crystal  case  theory  effective coordination number of W  mean bond length of W [Å]  effective coordination number of Hf  mean bond length of Hf [Å]  effective coordination number of O  mean bond length of O [Å]
antipolar orthorhombic (Pbca) HfO2 with W on 12.5% of the cation sites and compensating vacancies on 6.25% of the cation sites  stress-free, one quasi-random Hf26W4O64 cell  r2SCAN+rVV10  5.7  1.950  6.7  2.126  3.1  2.089